Simulation summary

With HSE06 hybrid DFT, we obtain for K2PtIn2O6 (space group C2/m) a calculated Eg of 3.78 eV.

With r2SCAN meta-GGA, we obtain for MgCuGe (space group P4/nmm) an imaginary part of the interband dielectric function at 3 eV of 21 and an imaginary part of the interband dielectric function at 5 eV of 6.9.

With r2SCAN meta-GGA, we obtain for ZnSnP2O7 (space group P-1) an electron mass 20° off the [1−1−1] direction of 0.65 m0, an electron mass 5° off the [01−1] direction of 3.5 m0 and an electron mass 9° off the [111] direction of 4.4 m0.

Calculations on Cs2RbCmF6 (space group Fm-3m) with r²SCAN shifted to the HSE06 gap yield a refractive index in the long-wavelength limit of 1.47, a high-frequency dielectric constant of 2.17, a n(589 nm) of 1.48, a νd of 81, a threshold energy for direct absorption of 1 per micrometer of 7.48 eV and a calculated blueshift of the absorption onset from the bandgap of 1.96 eV.